ScGa<sub>4</sub>AlSb<sub>6</sub> (scandium gallium aluminum antimonide) (space group P3m1, No. 156) was studied in GGA-PBEsol (remark: doubtful: the cell is unstable against strain in DFT), where its elastic stiffness constant C<sub>11</sub> equals 79.64 GPa, its elastic stiffness constant C<sub>12</sub> equals 36.75 GPa, its elastic stiffness constant C<sub>13</sub> equals 29.28 GPa, its elastic stiffness constant C<sub>33</sub> equals 99.88 GPa and its elastic stiffness constant C<sub>44</sub> equals -26.72 GPa.

HgZn<sub>2</sub>In<sub>2</sub>O<sub>6</sub> (mercury zinc indium oxide) (space group R3m, No. 160) was studied in GGA-PBEsol (remark: doubtful: the cell is unstable against strain in DFT), where its elastic stiffness constant C<sub>11</sub> equals 187.7 GPa, its elastic stiffness constant C<sub>12</sub> equals 126.9 GPa, its elastic stiffness constant C<sub>13</sub> equals 94.96 GPa, its elastic stiffness constant C<sub>33</sub> equals 207.5 GPa and its elastic stiffness constant C<sub>44</sub> equals -14.09 GPa.

RhAl2In (space group I-4m2) was studied in MACE-MPA-0 (machine-learned potential), where its elastic stiffness constant C<sub>11</sub> equals 137.0 GPa, its elastic stiffness constant C<sub>12</sub> equals 148.3 GPa, its elastic stiffness constant C<sub>13</sub> equals 78.58 GPa, its elastic stiffness constant C<sub>33</sub> equals 170.5 GPa and its elastic stiffness constant C<sub>44</sub> equals 0.56 GPa.

Tl2PbCl6 (space group P-3m1) was studied in GGA-PBEsol, where its elastic stiffness constant C<sub>11</sub> equals 31.60 GPa, its elastic stiffness constant C<sub>12</sub> equals 10.56 GPa, its elastic stiffness constant C<sub>13</sub> equals 0.82 GPa, its elastic stiffness constant C<sub>33</sub> equals 7.72 GPa and its elastic stiffness constant C<sub>44</sub> equals -1.68 GPa.

RbBrCl<sub>2</sub> (space group P6<sub>3</sub>/mmc, No. 194) was studied in GGA-PBEsol, where its elastic stiffness constant C<sub>11</sub> equals 11.18 GPa, its elastic stiffness constant C<sub>12</sub> equals 7.34 GPa, its elastic stiffness constant C<sub>13</sub> equals 8.16 GPa, its elastic stiffness constant C<sub>33</sub> equals 15.87 GPa and its elastic stiffness constant C<sub>44</sub> equals -0.10 GPa.

Cs2GeF4Br2 (space group I4/mmm) was studied in LDA, where its elastic stiffness constant C<sub>11</sub> equals 41.12 GPa, its elastic stiffness constant C<sub>12</sub> equals 13.72 GPa, its elastic stiffness constant C<sub>13</sub> equals 17.66 GPa, its elastic stiffness constant C<sub>33</sub> equals 28.93 GPa, its elastic stiffness constant C<sub>44</sub> equals -3.66 GPa and its highest Gamma-point phonon wavenumber of the calculated cell equals 567.8 1/cm.

Within GGA-PBEsol, CaPdP<sub>2</sub>O<sub>6</sub> (space group R3, No. 146) (remark: doubtful: the cell is unstable against strain in DFT) is found to have an elastic stiffness constant C<sub>11</sub> of 61.46 GPa, an elastic stiffness constant C<sub>12</sub> of 26.46 GPa, an elastic stiffness constant C<sub>13</sub> of -0.03 GPa, an elastic stiffness constant C<sub>33</sub> of 17.53 GPa and an elastic stiffness constant C<sub>44</sub> of -9.80 GPa.

MoNi intermetallic (space group P4/nmm, No. 129) was studied in PET-OMat-S (machine-learned potential) (remark: doubtful: the cell is unstable against strain in DFT), where its elastic stiffness constant C<sub>11</sub> equals 264.9 GPa, its elastic stiffness constant C<sub>12</sub> equals 225.4 GPa, its elastic stiffness constant C<sub>13</sub> equals 153.3 GPa, its elastic stiffness constant C<sub>33</sub> equals 368.6 GPa and its elastic stiffness constant C<sub>44</sub> equals -514.0 GPa.

CsGeSbCl<sub>6</sub> (space group P312, No. 149) was studied in LDA, where its elastic stiffness constant C<sub>11</sub> equals 25.28 GPa, its elastic stiffness constant C<sub>12</sub> equals 22.24 GPa, its elastic stiffness constant C<sub>13</sub> equals 14.20 GPa, its elastic stiffness constant C<sub>33</sub> equals 13.84 GPa and its elastic stiffness constant C<sub>44</sub> equals 8.29 GPa.

Within PET-OMat-S (machine-learned potential), NiAu3In2 (space group P-3m1) is found to have an elastic stiffness constant C<sub>11</sub> of 125.3 GPa, an elastic stiffness constant C<sub>12</sub> of 106.3 GPa, an elastic stiffness constant C<sub>13</sub> of 74.47 GPa, an elastic stiffness constant C<sub>33</sub> of 155.2 GPa and an elastic stiffness constant C<sub>44</sub> of 3.14 GPa.

Within BEEF-vdW, MgAuCuSn intermetallic (space group F-43m, No. 216) (remark: doubtful: the cell is unstable against strain in DFT) is found to have an elastic stiffness constant C<sub>11</sub> of 56.98 GPa, an elastic stiffness constant C<sub>12</sub> of 71.82 GPa and an elastic stiffness constant C<sub>44</sub> of 5.13 GPa.

ZrSi<sub>3</sub>C<sub>4</sub> (space group R3m, No. 160) was studied in GGA-PBEsol (remark: doubtful: the cell is unstable against strain in DFT), where its elastic stiffness constant C<sub>11</sub> equals 321.4 GPa, its elastic stiffness constant C<sub>12</sub> equals 152.7 GPa, its elastic stiffness constant C<sub>13</sub> equals 79.25 GPa, its elastic stiffness constant C<sub>33</sub> equals 453.6 GPa and its elastic stiffness constant C<sub>44</sub> equals -337.4 GPa.